Computed values

crystal	space group	method	result
AgIn3	P4/mmm	DFT-PBEsol	lattice parameter a 3.228 Å; length of lattice vector c 8.655 Å; calculated density 8.331 g/cm3; mean NN distance 3.037 Å
LiYAuGa	F-43m	DFT-HSE06	ΔH_f -0.59 eV per atom